With harmonic transition-state theory on rev-vdW-DF2, we obtain for the decomposition of surface-bound CH<sub>3</sub>C(O)O to surface-bound CH<sub>2</sub>C(O)O and hydrogen adatom on Ru(0001) (remark: this method missed its lab check on barriers) a log10(k<sub>f</sub>/s⁻¹) at 200 °C of 4.9, a log10(k<sub>f</sub>/s⁻¹) at 300 °C of 6.1, a log10(k<sub>f</sub>/s⁻¹) at 400 °C of 7.0 and a common logarithm of the rate constant of the back reaction in s⁻¹ per site, at 300 °C and unit coverages of 6.7.